DFT results

Calculations on AlN in the flat-layer P6_3/mmc-type hexagonal structure (planarity imposed), with Li on 4.17% and Si on 8.33% of cation sites (zero stress, one Al₄₂Si₄Li₂N₄₈ special quasirandom structure (SQS)) with DFT (PBEsol) (remark: not checked against measurements) yield an energy relative to the wurtzite phase of 190.3 meV per formula unit.
Calculations on rock-salt ZnO with 8.33% Sc substitution and 4.17% compensating cation vacancies (both per cation site) (zero stress, one Zn₄₂Sc₄O₄₈ special quasirandom structure (SQS)) with DFT-LDA (remark: the same calculation in r2SCAN+rVV10 missed its lab check) yield an energy relative to the wurtzite phase of 109.2 meV per formula unit.
Calculations on calcium and tin co-doped GaN, rocksalt phase, at 25% and 25% of the cation sites, respectively (zero stress, one Ga₂₄Ca₁₂Sn₁₂N₄₈ special quasirandom structure (SQS)) with HSE06 on r²SCAN+rVV10 geometries (remark: the same calculation in r2SCAN+rVV10 missed its lab check) yield an energy relative to the wurtzite phase of 320.1 meV per formula unit.
With HSE06 on r²SCAN+rVV10 geometries, we obtain for Cr-doped zinc-blende GaN (16.7% of cations replaced) (zero stress, one Ga₄₀Cr₈N₄₈ special quasirandom structure (SQS)) (remark: not checked against measurements; a structure has almost no gap, so the k-mesh may be too coarse) an energy relative to the wurtzite phase of 9.4 meV per formula unit.